First-principles data

With PBE+D3(BJ), we obtain for monoclinic TaLuS2Se2 (Pm) a lattice constant a of 5.811 Å, a lattice constant b of 3.621 Å, a lattice constant c of 6.450 Å, a density of 7.072 g/cm³, a mean distance to the nearest neighbour of 2.523 Å and a β of the conventional cell of 90.70 °.
With PET-MAD-S 1.6 (machine-learned potential), we obtain for Tl4C2TeS (R3m) a highest zone-centre vibration of the computed cell of 470.2 cm⁻¹.
With PET-OMAD-S+D3(BJ) (machine-learned potential), we obtain for a 2D sheet of rhombohedral ordered WSe1.75S0.25 (R3m) (1L) a cleavage energy of 0.90 J/m2.
Calculations on the orthorhombic GaInAsP (010) surface (Pmc21) (film 21.5 angstroms in thickness) with HSE06@PBE yield an ionization potential of 5.18 eV.
With RPBE, we obtain for rhombohedral NbTaLiNaO6 (R3) a hole mass (harmonic mean over directions) of 2.950 m_e.
Calculations on HfTiO4 (Pmmm) with DFT-PBE yield a volume of 11.7 Å³/atom.
With PBE+D3(BJ), we obtain for a 2D sheet of monoclinic ordered MoS0.75Te1.25 (Pm) (1L) (remark: doubtful) a work function of 4.94 eV.
Calculations on the (10-10) surface of K2Sb2HfS6 (P-3) (11.7 Å film) with DFT-PBE yield an ionization potential of 3.92 eV.